AgSnSb (F-43m), neutral H interstitial, 24-atom cell, from the pure elements by r2SCAN+D3(BJ) (remark: doubtful: it includes the strain energy of another functional's geometry) => defect formation energy 1.03 eV
Sr5CaZn4 (P4/mmm), (110) surface, 5.4 Å film by PET-MAD-S 1.6 (machine-learned potential) => surface energy 0.51 J/m²
Ca2MgPAs (Cmc21), (100) surface, 8.4 Å film by OFR2 (remark: doubtful: it includes the strain energy of another functional's geometry) => surface energy 1.09 J/m²
V3IrRh (Cmmm) by r²SCAN => density of states within about 0.4 eV of the Fermi level 0.970 states/eV per atom, energy of mixing from V3Rh2 and V3Ir2 in the I4/mmm structure -5.925 meV/atom
platinum disulfide (PtS2) (Fd-3m), (001) surface plane, 7.5 Å film by GGA-PBEsol => work function 5.48 eV
Ni3AuZn2 (P4/mmm), (110) surface plane, 4.0 Å film by r²SCAN => work function 4.74 eV
AuAsTe (C2/m) by HSE => density of states within about 0.2 eV of the Fermi level 0.252 states/eV per atom
MgCdIn4O8 (C2/m), neutral O vacancy (next to 1 Cd, 2 In and 1 Mg), 28-atom cell, from the pure elements by vdW-DF-cx (remark: doubtful: it includes the strain energy of another functional's geometry) => defect formation energy 3.40 eV